Calculations on the CuBe3(01-15) surface [R3m] with r²SCAN yield a surface energy of 2.49 J m⁻². With r²SCAN, we obtain for the Pb2CuBS4(110) surface [I-4] (remark: perhaps lowered by a distortion) a surface energy of 0.16 J m⁻². With r²SCAN, we obtain for the AcRhSi3(011) surface [Cmcm] a surface energy of 1.11 J m⁻². With PBEsol, we obtain for the (310) surface of La4NiBi2 [I-42d] (no spin) a surface energy of 0.78 J m⁻². Calculations on the Na3Ge3TaSi2O14(10-11) surface [P321] with r²SCAN yield a surface energy of 1.05 J m⁻². Calculations on the (0001) facet of TaTe2 (tantalum ditelluride) [R3m] with r²SCAN+rVV10 yield a surface energy of 0.19 J m⁻². Calculations on the (20-1) surface of Cu5SiAsS7 [P21] with r²SCAN yield a surface energy of 0.33 J m⁻². With PBEsol, we obtain for the La3Mg3Ni2Zn(10-11) surface [P-62m] (NM calculation) a surface energy of 0.98 J m⁻². With r²SCAN+rVV10, we obtain for the Tl2ScSbSe4(0001) surface [R-3m] a surface energy of 0.33 J m⁻². With r²SCAN, we obtain for the (20-1) surface of Sr4ON2 [P2/m] a surface energy of 0.52 J m⁻². With r²SCAN, we obtain for the CsSr2LaMg8Al8N16(310) surface [I4/m] a surface energy of 1.20 J m⁻². With r²SCAN, we obtain for the Ni5As4Te2(0001) surface [P-3m1] (NM calculation) a surface energy of 0.05 J m⁻². With r²SCAN, we obtain for the La3InO6(21-31) surface [R-3] a surface energy of 0.96 J m⁻². Calculations on the (350) surface of Gd2ThSiO4N2 [Cmc21] with r²SCAN yield a surface energy of 1.45 J m⁻². Calculations on the Be3InBP4(111) surface [P-43m] with r²SCAN (remark: perhaps lowered by a distortion) yield a surface energy of 0.45 J m⁻². With r²SCAN+rVV10, we obtain for the (0001) facet of CaRe2O8 (calcium perrhenate) [P-3m1] a surface energy of 0.22 J m⁻².